DFT results

At the DD-PBE0 + transition-state theory with r2SCAN prefactors level, oxygen vacancy in amorphous indium–gallium–zinc oxide (In:Ga:Zn atomic ratio 4:2:3) (S5 (168-atom structural model)) (remark: a learned potential made the glass; not checked against measurements) shows a log10 of the defect diffusion coefficient in cm²/s at 100 °C, with the Fermi level at the CBM and trapping at charge 0 of -24.2, a log10 of the defect diffusion coefficient in cm²/s at 200 °C, with the Fermi level at the CBM and trapping at charge 0 of -19.1, a log10 of the defect diffusion coefficient in cm²/s at 300 °C, with the Fermi level at the CBM and trapping at charge 0 of -15.8 and a log10 of the defect diffusion coefficient in cm²/s at 400 °C, with the Fermi level at the CBM and trapping at charge 0 of -13.5.
At the r2SCAN+rVV10 level, the (011) surface of ferroelectric orthorhombic HfO₂ (Pca2_1) (polar axis c, with water at a chemical potential of -1.5 eV from a free molecule's energy at 0 K, lowest termination found, mean of both sides, with H⁺ taken off on the polarization's positive face and H⁺ added on its negative one) (remark: not checked against measurements) shows a water coverage of 5.4 H2O per nm².